First-principles data

- Al2B3P4As (11-20) surface in R3m, 6.9 Å slab: DFT-HSE06 electron affinity 4.37 eV
- LiRhSe2 in P-3m1, (10-10) surface, 9.8 Å film: DFT-HSE06 electron affinity 5.15 eV